* nitrogen vacancy near the HfO$_2$/GaN(0001) interface, 0.9 Å into the GaN from interface 2, the N face, (000-1), of GaN against HfO2, total charge +2, reaction: H in the N vacancy → the vacancy + H on a nearby anion: r2SCAN + harmonic transition-state theory (remark: one path at one site in one model; only H's modes are counted; no tunnelling; not checked against measurements) forward-rate isotope ratio, H over D, at T = 125 °C 1.7, forward-rate isotope ratio, H over D, at T = 400 °C 1.5
* In dangling bond with two As and two O back-bonds close to the interface between Al$_2$O$_3$ and the In-terminated InAs(001) surface, 1.0 Å into the InAs from interface 1, the upper cation-terminated (001) face of InAs against Al2O3, total charge +1, reaction: In-H + H in a bond of the channel → bare In + H2: r2SCAN + harmonic transition-state theory (remark: one path at one site in one model; the bonds that change differ from those named; may include a change elsewhere in the stack; only H's modes are counted; no tunnelling; not checked against measurements) forward-rate isotope ratio, H over D, at T = 125 °C 2.7, forward-rate isotope ratio, H over D, at T = 400 °C 1.9, H/D KIE for the reverse step at 125 °C 4.7, H/D KIE for the reverse step at 400 °C 2.9
* near-interface regular Si–O bond, a-Y$_2$O$_3$ on a-SiO$_2$, 0.7 Å into the amorphous SiO2 from interface 1, total charge 0, reaction: Si-O + H2 → Si-H + H-O: r2SCAN + harmonic transition-state theory (remark: one path at one site in one model; may include a change elsewhere in the stack; only H's modes are counted; no tunnelling; not checked against measurements) forward-rate isotope ratio, H over D, at T = 125 °C 1.5, forward-rate isotope ratio, H over D, at T = 400 °C 1.6, H/D KIE for the reverse step at 125 °C 3.0, H/D KIE for the reverse step at 400 °C 2.0
* Si₂Ge-back-bonded Ge dangling bond near the interface of SiO$_2$ with strain-free Si$_{0.5}$Ge$_{0.5}$(001), 0.9 Å into the Si0.5Ge0.5 from interface 1, total charge 0, reaction: Ge-H → H in one of that atom's back bonds: r2SCAN + harmonic transition-state theory (remark: one path at one site in one model; only H's modes are counted, with one too many at the saddle; no tunnelling; the same calculation in HSE06 missed its lab check) forward-rate isotope ratio, H over D, at T = 125 °C 1.3, forward-rate isotope ratio, H over D, at T = 400 °C 1.1
* O vacancy near the amorphous La$_2$O$_3$/amorphous HfO$_2$ interface, 1.3 Å into the amorphous HfO2 from interface 1, total charge +1, reaction: H in the O vacancy → the vacancy + H on a nearby anion: r2SCAN + harmonic transition-state theory (remark: one path at one site in one model; only H's modes are counted; no tunnelling; not checked against measurements) forward-rate isotope ratio, H over D, at T = 125 °C 1.4, forward-rate isotope ratio, H over D, at T = 400 °C 1.4
* an O vacancy near the interface of SiO2 on Si(110), 5.0 Å into the amorphous SiO2 from interface 1, total charge 0, reaction: Si-Si + a free H atom → Si• + H-Si, or a bridge of H: r2SCAN + harmonic transition-state theory (remark: one path at one site in one model; only H's modes are counted, with one too many at the saddle; no tunnelling; not checked against measurements) forward-rate isotope ratio, H over D, at T = 125 °C 0.6, forward-rate isotope ratio, H over D, at T = 400 °C 0.8, H/D KIE for the reverse step at 125 °C 1.9, H/D KIE for the reverse step at 400 °C 1.4
* an O vacancy near the interface of amorphous Hf0.5Zr0.5O2 on amorphous SiO2, 1.9 Å into the amorphous SiO2 from interface 1, total charge 0, reaction: Si-Si + H2 → Si-H + H-Si: r2SCAN + harmonic transition-state theory (remark: one path at one site in one model; may include a change elsewhere in the stack; only H's modes are counted; no tunnelling; not checked against measurements) forward-rate isotope ratio, H over D, at T = 125 °C 1.9, forward-rate isotope ratio, H over D, at T = 400 °C 2.0, H/D KIE for the reverse step at 125 °C 3.1, H/D KIE for the reverse step at 400 °C 2.1
* regular O atom near the interface of amorphous SiO2 on rutile SnO2(101), 3.7 Å into the amorphous SiO2 from interface 1, total charge +1, reaction: O-H → H on another O, sought towards the channel's middle: r2SCAN + harmonic transition-state theory (remark: one path at one site in one model; a higher saddle may be missing; the reactants have a lower arrangement; only H's modes are counted; no tunnelling; not checked against measurements) forward-rate isotope ratio, H over D, at T = 125 °C 1.6, forward-rate isotope ratio, H over D, at T = 400 °C 1.5
* near-interfacial V_O in model 2 of an amorphous HfO$_2$/SiO$_2$ bilayer, both layers amorphous, 2.6 Å into the amorphous HfO2 from interface 1, total charge 0, reaction: the O vacancy + H2 → 2 H on its cations: r2SCAN + harmonic transition-state theory (remark: one path at one site in one model; only H's modes are counted; no tunnelling; not checked against measurements) forward-rate isotope ratio, H over D, at T = 125 °C 2.0, forward-rate isotope ratio, H over D, at T = 400 °C 1.7
* germanium dangling bond back-bonded to three germanium atoms near the interface of GeO$_2$ with Ge(001), 0.9 Å into the Ge from interface 1, total charge 0, reaction: Ge• + HCl → Ge-Cl + H: r2SCAN + harmonic transition-state theory (remark: one path at one site in one model; an end point may not be fully relaxed; may include a change elsewhere in the stack; only H's modes are counted; no tunnelling; not checked against measurements) forward-rate isotope ratio, H over D, at T = 125 °C 3.7, forward-rate isotope ratio, H over D, at T = 400 °C 2.2, H/D KIE for the reverse step at 125 °C 1.4, H/D KIE for the reverse step at 400 °C 1.4
* ordinary Si-Si bond in the interfacial region of SiO$_2$ on relaxed Si$_{0.25}$Ge$_{0.75}$(001), 0.7 Å into the Si0.25Ge0.75 from interface 2, total charge 0, reaction: Si-Si + H2O → Si-OH + H-Si: r2SCAN + harmonic transition-state theory (remark: one path at one site in one model; the bonds that change differ from those named; the reactants have a lower arrangement; only H's modes are counted; no tunnelling; not checked against measurements) forward-rate isotope ratio, H over D, at T = 125 °C 5.0, forward-rate isotope ratio, H over D, at T = 400 °C 2.7
* O vacancy near the amorphous Al$_2$O$_3$/amorphous SiO$_2$ interface, 0.9 Å into the amorphous SiO2 from interface 1, total charge 0, reaction: Si-Si + H2O → Si-OH + H-Si: r2SCAN + harmonic transition-state theory (remark: one path at one site in one model; an end point may not be fully relaxed; more than one step, with one saddle converged; only H's modes are counted; no tunnelling; not checked against measurements) forward-rate isotope ratio, H over D, at T = 125 °C 4.4, forward-rate isotope ratio, H over D, at T = 400 °C 2.6
* SiO2 on Si0.75Ge0.25(110) strained to Si, Si dangling bond (backed by three Si, a centre of the Pb family) near the interface, 0.7 Å into the Si0.75Ge0.25 from interface 2, total charge 0, reaction: Si-H + HF → Si-F + H2: r2SCAN + harmonic transition-state theory (remark: one path at one site in one model; an end point may not be fully relaxed; only H's modes are counted; no tunnelling; not checked against measurements) forward-rate isotope ratio, H over D, at T = 125 °C 3.0, forward-rate isotope ratio, H over D, at T = 400 °C 2.1
* a Ge dangling bond (backed by two Ge and one O) near the interface of Al2O3 on Ge(001), 0.3 Å into the Ge from interface 2, the lower (001) face of Ge against Al2O3, total charge 0, reaction: Ge-H + H2O → Ge-OH + H2: r2SCAN + harmonic transition-state theory (remark: one path at one site in one model; only H's modes are counted; no tunnelling; not checked against measurements) forward-rate isotope ratio, H over D, at T = 125 °C 4.2, forward-rate isotope ratio, H over D, at T = 400 °C 2.5, H/D KIE for the reverse step at 125 °C 2.3, H/D KIE for the reverse step at 400 °C 2.1
* an O vacancy near the interface of HfO2/SiO2 on Si0.5Ge0.5(001) strained to Si, 0.3 Å into the Si0.5Ge0.5 from interface 1, the upper (001) face of Si0.5Ge0.5 against SiO2, total charge 0, reaction: Si-Si + HF → Si-F + H-Si: r2SCAN + harmonic transition-state theory (remark: one path at one site in one model; an end point may not be fully relaxed; more than one step, with one saddle converged; the path dips below its start; only H's modes are counted; no tunnelling; not checked against measurements) forward-rate isotope ratio, H over D, at T = 125 °C 4.1, forward-rate isotope ratio, H over D, at T = 400 °C 2.4
* V_O defect in the vicinity of the interface between a-Al$_2$O$_3$ and the (11$\bar{2}$0) surface of ZnO, 2.3 Å into the ZnO from interface 1, total charge +2, reaction: H in the O vacancy + H on a nearby anion → the vacancy + H2: r2SCAN + harmonic transition-state theory (remark: one path at one site in one model; the H2 is bound to the site; only H's modes are counted, with one too many at the saddle; no tunnelling; not checked against measurements) forward-rate isotope ratio, H over D, at T = 125 °C 1.7, forward-rate isotope ratio, H over D, at T = 400 °C 1.3
* O vacancy near the interfaces of HfO$_2$ over SiO$_2$ on Si(110), 0.5 Å into the amorphous SiO2 from interface 1, the upper (110) face of Si against SiO2, total charge 0, reaction: Si-Si + H2O → Si-OH + H-Si: r2SCAN + harmonic transition-state theory (remark: one path at one site in one model; more than one step, with one saddle converged; only H's modes are counted; no tunnelling; not checked against measurements) forward-rate isotope ratio, H over D, at T = 125 °C 5.4, forward-rate isotope ratio, H over D, at T = 400 °C 2.8, H/D KIE for the reverse step at 125 °C 2.3, H/D KIE for the reverse step at 400 °C 1.8
* •O=Hf2 center near the interface of a-HfO$_2$ with single-layer WS$_2$, 1.2 Å into the amorphous HfO2 from interface 1, total charge 0, reaction: O-H + H′2 → O-H′ + HH′: r2SCAN+rVV10 + harmonic transition-state theory (remark: one path at one site in one model; only H's modes are counted; no tunnelling; not checked against measurements) forward-rate isotope ratio, H over D, at T = 125 °C 2.4, forward-rate isotope ratio, H over D, at T = 400 °C 2.1, H/D KIE for the reverse step at 125 °C 2.4, H/D KIE for the reverse step at 400 °C 2.1